DFT results

Crystal	Space group	Case	Functional	Remark	Result
wurtzite gallium(III) nitride	-	Ca_Ga–Be_Ga complex, net spin 1 μB at charge +1 and 0 μB at charge 0	DFT-r2SCAN	one charge would lose its carrier to a band	configuration-coordinate difference ΔQ between the q = +1 and q = 0 equilibrium geometries 1.88 amu^½ Å; largest atomic displacement between the +1 and 0 charge states 0.17 Å
clean m-HfO2(001)	-	Cl atom (bonded to O of the surface) of reacted Cl2 (split into Cl (on Hf) and Cl (on O)), coverage 0.95 per nm²	HSE06 ΔSCF on r2SCAN+rVV10 geometries	not checked against measurements; the surface is metastable, as it has a lower form; other products may be lower; less sure, as electrons probably drifted into a level that the hole pulls down	ΔBE(Cl 2p3/2) vs. Cl bonded to Cl in Cl2(g) -1.22 eV
AlH3(N(CH3)3)* → AlH2(N(CH3)3)* + H* on Ir(111) precovered with 6.8 Cl per nm²	-	1.03 nm² cell	harmonic transition-state theory on RPBE//rev-vdW-DF2	the saddle has no imaginary mode on a rigid slab; may be too fast, as any rise to the separated fragments isn't counted	log10 γ (reaction probability per gas-phase collision with the surface, no blocking by the layer, 300 °C) 0.0
theta-aluminum oxide	-	v_Al–Hf_Al complex, charge 0, spin 1, on the Al site with 4 O at a mean 1.77 Å and the Al site with 4 O at a mean 1.77 Å, about Cs symmetry, nucleus: Al with 6 O at 1.86 to 2.02 Å, 1.89 Å from the atom with the most spin, mean of 2 alike	DD-PBE0 on HSE06 geometries	the ground state is unsure	quadrupole coupling constant C_Q(²⁷Al) 2.62 MHz; site spin magnetisation (Voronoi-cell integration) -0.005 electrons
H-terminated Ge(111) with one H per top-layer Ge atom	-	etch step (*Ge)3GeBr + HCl(g) → (*Ge)2GeBrCl + *GeH (HCl breaking the Ge-Ge back bond), 1.25 nm² cell	r2SCAN+rVV10	this method missed its lab check on barriers	ΔE‡ relative to the adsorbed state 2.06 eV; transition-state energy relative to the separated reactants 1.84 eV; backward reaction barrier 1.28 eV
α-cristobalite SiO2(101) with 4.9 single silanols per nm²	-	band of the bend of OH bonded to Hf and Si (the lower in wavenumber of 2 such; one mode per cell) at the reacting site before the step Hf-O-H* + SiH(NMe2)3 → Hf-O-SiH(NMe2)2* + HNMe2 (earlier: HfCl4 binds at O-H and loses Cl as HCl, then H2O replaces the grafted group's Cl with OH, releasing HCl (three times)), 1.6 nm² cell	rev-vdW-DF2	such values missed their lab check in r2SCAN+rVV10; less sure, as it couples to atoms that were held	harm. freq. 499 1/cm
a-InGaZnO (In:Ga:Zn = 1:4:1)	-	O atom (bonded to 2 Ga and 2 Zn; 3.03 Å from the defect) at an O vacancy (charge +2; the missing O was bonded to 2 Ga and 1 Zn; nearest metals Ga at 2.3 Å, Zn at 2.4 Å, Ga at 2.6 Å, Ga at 3.5 Å and Ga at 3.6 Å)	HSE06 on r2SCAN geometries	such values missed their lab check; a learned potential made the glass; the sign means little, as η is near 1	¹⁷O quadrupole coupling C_Q (eQV_zz/h) -2.59 MHz
H-covered 4H-SiC(11-20)	-	reaction CH4(g) + H* → CH3* + H2(g) (exchange with a surface group; the two bonds swap partners) at a surface Si atom, 1.07 nm² cell	RPBE//r2SCAN+rVV10	not checked against measurements	reactant adsorption energy (negative if bound) 0.07 eV; E(separated products) − E(separated reactants) 0.63 eV; energy of the adsorbed products relative to the separated reactants, prior to desorption 0.65 eV; energy required to desorb the gaseous product -0.02 eV
outdiffusion of nitrogen at the PtSi(011) surface with Si termination	-	axes b < a < c, 1.3 N atoms/nm², from its most stable site 2.37 to 4.73 Å deep to that up to 2.37 Å deep	r2SCAN+rVV10 on rescaled rev-vdW-DF2 geometries	not checked against measurements	overall barrier height excluding zero-point energy 1.01 eV
a-GaZnO (Ga:Zn = 1:1)	-	O atom (neighbours Ga at 1.81 Å (which has 4 O), Ga at 1.84 Å (4 O), Zn at 2.11 Å (4 O); 3.52 Å from the defect) at an O vacancy (charge +2; the missing O was bonded to 2 Ga and 1 Zn; nearest metals Zn at 2.5 Å, Ga at 2.9 Å, Ga at 2.9 Å, Zn at 2.9 Å and Ga at 3.1 Å), 1 eV broadening, energy scale calibrated to ZnO's measured peak	r2SCAN with half a core hole	not checked against measurements; a learned potential made the glass; includes a lasting rearrangement of the glass	oxygen K-edge photoabsorption cross section at peak 1 of 2 1.05 Mb; peak absorption cross section at the oxygen K edge (2nd peak out of 2) 0.98 Mb
2H-WS2 (P63/mmc) with Te on 1% of the S sites (3.7×10²⁰ cm⁻³)	-	bulk layered crystal, periodic array of neutral dopants, at the undoped r2SCAN+rVV10 lattice, no spin-orbit coupling	TASK on r2SCAN+rVV10 geometries	not checked against measurements	CB velocity ratio (doped/undoped, corrected for zone folding, at the E_F expected for 1 e⁻ per dopant) 1.02; unfolded CB spectral weight at E_F assuming 1 e⁻ per dopant 98 %; Te character of the conduction band at the Fermi level corresponding to one electron per dopant 0.8 %; pre-doping CB weight on the replaced atom at E_F for 1 e⁻ per dopant 0.3 %
W	Im-3m	free-standing 1.12 nm thick (110) film, 5 atomic layers, with 7 H atoms/nm² adsorbed in an ordered layer on the top face, 300 K, current along [001]	RPBE on rescaled r2SCAN geometries	not checked against measurements	ballistic conductance per unit width at E − E_F = -0.2 eV 12.9 G₀/nm; ballistic conductance per unit width at E − E_F = -0.1 eV 14.2 G₀/nm; ballistic conductance per unit width at E − E_F = +0.1 eV 16.0 G₀/nm; ballistic conductance per unit width at E − E_F = +0.2 eV 16.6 G₀/nm